Computed values

| crystal | system | functional | remark | result |
|---|---|---|---|---|
| acidic Si–C hydrolysis (cluster: Si(OH)3-CH3, model for: low-k SiCOH, etchant: aq. H3O⁺) | 4 further explicit waters, etchant at 1 mol/L, dissociative path | LC-ωPBE-D3(BJ)/SMD//B3LYP-D4 | this method missed its lab check; a structure keeps a stray imaginary mode; probably too high, as the hydronium must stay beside the bond | Gibbs energy barrier at 25 °C (largest rise from the reactants or any minimum reached first) 169.0 kJ/mol; log10 of the Eyring rate per bond in s⁻¹ (25 °C, 1 mol/L of etchant) -16.8 |
| acidic Si–O hydrolysis (cluster: Si(CH3)3-OH, model for: low-k SiCOH, etchant: aq. H3O⁺) | 3 further explicit waters, etchant at 1 mol/L, direct path with no adduct | DLPNO-CCSD(T)/CBS//B3LYP-D4 plus ωB97M-V/SMD solvation | this method missed its lab check; a lower path may exist; probably too high, as the hydronium must stay beside the bond | Gibbs energy barrier at 25 °C (largest rise from the reactants or any minimum reached first) 71.1 kJ/mol; log10 of the Eyring rate per bond in s⁻¹ (25 °C, 1 mol/L of etchant) 0.3 |
| aqueous WO2(OH)-OWO2OH + HF reaction (W–O cleavage, WO3 cluster model) | 2 further explicit waters, etchant at 1 mol/L, a path on which the metal first binds the new group | ωB97M-V/SMD//B3LYP-D4 | this method missed its lab check; a lower path may exist; rough, as its top isn't a saddle; the metal has fewer neighbors than in many solids, so may react far more easily than its film; the metal may hold too few waters; ωB97M-V's barriers on metals are below measured ones; forms with a further bridge, which can be much lower, were left out | Gibbs energy barrier at 25 °C (largest rise from the reactants or any minimum reached first) 46.0 kJ/mol; log10 of the Eyring rate per bond in s⁻¹ (25 °C, 1 mol/L of etchant) 4.7 |
| H3PO4-mediated hydrolytic cleavage of the Si–Si bond of the silicon model cluster SiH(OH)2-SiH3 in water | 3 further explicit waters, etchant at 1 mol/L, direct path with no adduct | PBE0-D3(BJ)/SMD//B3LYP-D4 | this method missed its lab check | Gibbs energy barrier at 25 °C (largest rise from the reactants or any minimum reached first) 96.7 kJ/mol; log10 of the Eyring rate per bond in s⁻¹ (25 °C, 1 mol/L of etchant) -4.1 |
| Si(OH)3–CH3 + F⁻(aq) (Si–C cleavage, low-k OSG cluster model) | 4 further explicit waters, etchant at 1 mol/L, associative path | ωB97M-V/C-PCM//B3LYP-D4 | this method missed its lab check | Gibbs energy barrier at 25 °C (largest rise from the reactants or any minimum reached first) 154.6 kJ/mol; log10 of the Eyring rate per bond in s⁻¹ (25 °C, 1 mol/L of etchant) -14.3 |
| hydrolysis of the Si-Si bond in Si(OH)3-SiH2SiH3 (a cluster model of silicon) in aqueous solution | 3 further explicit waters, in pure water, associative path | PBE0-D3(BJ)/SMD//B3LYP-D4 | this method missed its lab check | Gibbs energy barrier at 25 °C (largest rise from the reactants or any minimum reached first) 85.3 kJ/mol; log10 of the Eyring rate per bond in s⁻¹ (25 °C, in pure water) -2.2 |
| hydrolytic cleavage of the silicon–oxygen bond of the SiGe model compound SiH2(GeH3)-OH by H2O in an aqueous medium | 3 further explicit waters, in pure water, associative path | ωB97M-V/SMD//B3LYP-D4 | this method missed its lab check | Gibbs energy barrier at 25 °C (largest rise from the reactants or any minimum reached first) 93.5 kJ/mol; log10 of the Eyring rate per bond in s⁻¹ (25 °C, in pure water) -3.6 |
| the aqueous cleavage of the Si-O bond of Si(CH3)2(OH)-OSi(OH)3 (a cluster model of a low-k organosilicate) by HF2⁻ with NH4⁺ | 3 further explicit waters, etchant at 1 mol/L, its parts already together, associative path | LC-ωPBE-D3(BJ)/SMD//B3LYP-D4 | this method missed its lab check | Gibbs energy barrier at 25 °C (largest rise from the reactants or any minimum reached first) 73.0 kJ/mol; log10 of the Eyring rate per bond in s⁻¹ (25 °C, 1 mol/L of preassociated etchant) 0.0 |
| aqueous cleavage of the Si-O bond of Si(NH2)2(OH)-OSiH3 (a cluster model of silicon oxynitride) by HO2⁻ (keeping its O-O bond) | 3 further explicit waters, etchant at 1 mol/L, associative path | r2SCAN-D4/SMD//B3LYP-D4 | this method missed its lab check; probably overstates the barrier, as another protonated group would leave first | Gibbs energy barrier at 25 °C (largest rise from the reactants or any minimum reached first, even off the path) 62.5 kJ/mol; log10 of the Eyring rate per bond in s⁻¹ (25 °C, 1 mol/L of etchant) 1.8 |
| Si–O bond breaking by OH⁻ in aqueous solution for Si(CH2OH)(OH)2–OSiH3, a cluster model of a low-k dielectric film or silane monolayer | 3 further explicit waters, etchant at 1 mol/L, associative path | PBE0-D3(BJ)/SMD//B3LYP-D4 | this method missed its lab check | Gibbs energy barrier at 25 °C (largest rise from the reactants or any minimum reached first) 52.7 kJ/mol; log10 of the Eyring rate per bond in s⁻¹ (25 °C, 1 mol/L of etchant) 3.6 |
| Si-H cleavage by NH2O⁻(aq) in SiH3-H | 3 further explicit waters, etchant at 1 mol/L, associative path | DLPNO-CCSD(T)/CBS//B3LYP-D4 plus ωB97M-V/SMD solvation | this method missed its lab check | Gibbs energy barrier at 25 °C (largest rise from the reactants or any minimum reached first) 76.7 kJ/mol; log10 of the Eyring rate per bond in s⁻¹ (25 °C, 1 mol/L of etchant) -0.6 |
| aqueous cleavage of the Si-Si bond of SiH3-SiH3 (a cluster model of silicon) by water | 2 further explicit waters, in pure water, an alternative to the lowest path found, direct path with no adduct | r2SCAN-D4/SMD//B3LYP-D4 | this method missed its lab check | Gibbs energy barrier at 25 °C (largest rise from the reactants or any minimum reached first) 152.0 kJ/mol |
| aq. ClO⁻ oxidation of Si(SiH3)3-SiH3 (Si-Si bond, Si cluster model) | 3 further explicit waters, etchant at 1 mol/L, multistep oxidation | LC-ωPBE-D3(BJ)/SMD//B3LYP-D4 | this method missed its lab check; only the oxidant's O transfer was searched, and its Cl transfer may be much faster | Gibbs energy barrier at 25 °C (largest rise from the reactants or any minimum reached first) 74.1 kJ/mol; log10 of the Eyring rate per bond in s⁻¹ (25 °C, 1 mol/L of etchant) -0.2 |
| the aqueous cleavage of the Ge-O bond of Ge(GeH3)3-OGeH3 (a cluster model of germanium's native oxide) by H2O2 (keeping its O-O bond) | 3 further explicit waters, etchant at 1 mol/L, direct path with no adduct | PBE0-D3(BJ)/SMD//B3LYP-D4 | this method missed its lab check; rough, as its top isn't a saddle | Gibbs energy barrier at 25 °C (largest rise from the reactants or any minimum reached first) 109.0 kJ/mol; log10 of the Eyring rate per bond in s⁻¹ (25 °C, 1 mol/L of etchant) -6.3 |
| aqueous TiF3-OTi(OH)3 + HF + H3O⁺ reaction (Ti–O cleavage, TiO2 cluster model) | 3 further explicit waters, etchant at 1 mol/L, its parts already together, a path on which the metal first binds the new group | r2SCAN-D4/SMD//B3LYP-D4 | this method missed its lab check; the metal has fewer neighbors than in many solids, so may react far more easily than its film; the metal may hold too few waters; ωB97M-V's barriers on metals are below measured ones; forms with a further bridge, which can be much lower, were left out | Gibbs energy barrier at 25 °C (largest rise from the reactants or any minimum reached first) 57.8 kJ/mol; log10 of the Eyring rate per bond in s⁻¹ (25 °C, 1 mol/L of preassociated etchant) 2.7 |
| Si–Si bond rupture in aqueous medium with OH⁻ as the etching species (silicon represented by the cluster Si(SiH3)(OH)2–SiH3) | 6 further explicit waters, etchant at 1 mol/L, associative path | r2SCAN-D4/SMD//B3LYP-D4 | this method missed its lab check | Gibbs energy barrier at 25 °C (largest rise from the reactants or any minimum reached first) 56.7 kJ/mol; log10 of the Eyring rate per bond in s⁻¹ (25 °C, 1 mol/L of etchant) 2.9 |